r²SCAN gives a Ga atom (bonded to 4 O; 2.45 Å from the defect) at interstitial H (charge +1; as a hydroxyl; nearest metals Ga at 2.4 Å, In at 2.7 Å, Ga at 3.3 Å, Zn at 3.5 Å and Ga at 3.7 Å) in low-density amorphous structure of InGaZnO4 at 4.75 grams per cubic centimetre (remark: not checked against measurements; a learned potential made the glass; without the cell's charged background, about 0.2 eV higher per unit of positive charge; with the core hole its sign may differ) an initial-state Ga 1s binding-energy shift (relative to its element's mean in the defect-free film) of 0.56 eV and an initial-state Ga 1s binding-energy shift (relative to the same atom without the defect) of 0.46 eV.